Simulation summary

Calculations on an O atom (bonded to 1 In and 3 Zn; 3.45 Å from the defect) at interstitial H (charge +1; as a hydroxyl; nearest metals Zn at 2.4 Å, Zn at 2.5 Å, Zn at 2.6 Å, Zn at 2.6 Å and Zn at 2.7 Å) in amorphous indium-zinc oxide (1:5 In:Zn) with r2SCAN meta-GGA (remark: not checked against measurements; a learned potential made the glass; includes a lasting rearrangement of the glass; without the cell's charged background, about 0.2 eV higher per unit of positive charge; with the core hole its sign may differ) yield an initial-state O 1s binding-energy shift (relative to its element's mean in the defect-free film) of -0.31 eV and an initial-state O 1s binding-energy shift (relative to the same atom without the defect) of -0.05 eV.

Calculations on an O atom (neighbours In at 2.06 Å (which has 5 O), In at 2.06 Å (6 O), In at 2.14 Å (5 O), In at 2.64 Å (6 O)) in amorphous InGaZnO4 of low density (5.24 g/cm³) (defect-free, quenched sample 3) with r2SCAN meta-GGA (remark: not checked against measurements; a learned potential made the glass) yield an initial-state O 1s binding-energy shift (relative to its element's mean in the defect-free film) of -0.07 eV.

Calculations on an O atom (neighbours Zn at 2.01 Å (which has 3 O), In at 2.07 Å (5 O), In at 2.08 Å (5 O); 3.13 Å from the defect) at an O vacancy holding one H (charge -1; as H on metal; the missing O was bonded to 1 Ga and 3 Zn; nearest metals Ga at 1.7 Å, Zn at 2.0 Å, Zn at 2.7 Å, Zn at 3.1 Å and Zn at 3.2 Å) in amorphous multicomponent oxide with In, Ga and Zn cations in a mole ratio of 1:3:6 with r2SCAN meta-GGA (remark: not checked against measurements; a learned potential made the glass; it may ionize in a larger cell; metals trap two of the electrons, and in HSE06 such forms are almost never as stable as charge +1; without the cell's charged background, about 0.2 eV higher per unit of positive charge; with the core hole its sign may differ) yield an initial-state O 1s binding-energy shift (relative to its element's mean in the defect-free film) of -0.62 eV and an initial-state O 1s binding-energy shift (relative to the same atom without the defect) of -0.41 eV.

With r2SCAN meta-GGA, we obtain for an O atom (bonded to 1 In and 3 Zn; 3.01 Å from the defect) at an O vacancy (charge 0; the missing O was bonded to 1 In and 3 Zn; nearest metals In at 1.7 Å, Zn at 1.8 Å, Zn at 1.9 Å, Zn at 2.3 Å and Zn at 3.4 Å) in amorphous In-Zn oxide (In:Zn = 1:3) (remark: not checked against measurements; a learned potential made the glass; with the core hole its sign may differ) an initial-state O 1s binding-energy shift (relative to its element's mean in the defect-free film) of -0.03 eV and an initial-state O 1s binding-energy shift (relative to the same atom without the defect) of 0.00 eV.

With r2SCAN meta-GGA, we obtain for an O atom (bonded to 2 In and 2 Zn; 3.81 Å from the defect) at an O vacancy holding two H (charge +2; as one H on metal and a hydroxyl; the missing O was bonded to 2 In and 2 Zn; nearest metals In at 2.2 Å, In at 2.6 Å, Zn at 2.7 Å, Zn at 3.0 Å and In at 3.8 Å) in amorphous multicomponent oxide with In, Ga and Zn cations in a mole ratio of 2:1:2 (remark: not checked against measurements; a learned potential made the glass; the structure isn't a minimum in HSE06; without the cell's charged background, about 0.2 eV higher per unit of positive charge; with the core hole its sign may differ) an initial-state O 1s binding-energy shift (relative to its element's mean in the defect-free film) of 0.54 eV and an initial-state O 1s binding-energy shift (relative to the same atom without the defect) of 0.39 eV.

With r2SCAN meta-GGA, we obtain for an O atom (bonded to 1 Ga and 2 Zn; 2.76 Å from the defect) at an O vacancy holding one H (charge -1; as H on metal; the missing O was bonded to 2 Ga and 2 Zn; nearest metals Ga at 1.5 Å, Ga at 1.6 Å, Zn at 1.9 Å, Zn at 2.4 Å and Zn at 2.9 Å) in amorphous gallium-zinc oxide (1:1 Ga:Zn) (remark: not checked against measurements; a learned potential made the glass; metals trap two of the electrons, and in HSE06 such forms are almost never as stable as charge +1; without the cell's charged background, about 0.2 eV higher per unit of positive charge; with the core hole its sign may differ) an initial-state O 1s binding-energy shift (relative to its element's mean in the defect-free film) of -0.51 eV and an initial-state O 1s binding-energy shift (relative to the same atom without the defect) of -0.35 eV.

With r2SCAN meta-GGA, we obtain for an O atom (bonded to 2 In and 1 Ga; 3.87 Å from the defect) at interstitial H (charge +1; as a hydroxyl; nearest metals Zn at 2.3 Å, Ga at 2.4 Å, Zn at 2.9 Å, Zn at 3.0 Å and In at 3.0 Å) in amorphous In-Ga-Zn oxide (In:Ga:Zn = 2:1:1) (remark: not checked against measurements; a learned potential made the glass; the structure isn't a minimum in HSE06; without the cell's charged background, about 0.2 eV higher per unit of positive charge; with the core hole its sign may differ) an initial-state O 1s binding-energy shift (relative to its element's mean in the defect-free film) of 0.07 eV and an initial-state O 1s binding-energy shift (relative to the same atom without the defect) of 0.01 eV.

Calculations on an O atom (bonded to 1 In, 1 Ga and 2 Zn; 3.32 Å from the defect) at interstitial H (charge -1; as a hydroxyl; nearest metals Ga at 2.5 Å, Zn at 2.7 Å, In at 2.8 Å, Ga at 3.4 Å and Zn at 3.6 Å) in amorphous multicomponent oxide with In, Ga and Zn cations in a mole ratio of 1:1:4 with r2SCAN meta-GGA (remark: not checked against measurements; a learned potential made the glass; metals trap two of the electrons, and in HSE06 such forms are almost never as stable as charge +1; includes a lasting rearrangement of the glass; without the cell's charged background, about 0.2 eV higher per unit of positive charge; with the core hole its sign may differ) yield an initial-state O 1s binding-energy shift (relative to its element's mean in the defect-free film) of 0.91 eV and an initial-state O 1s binding-energy shift (relative to the same atom without the defect) of 0.17 eV.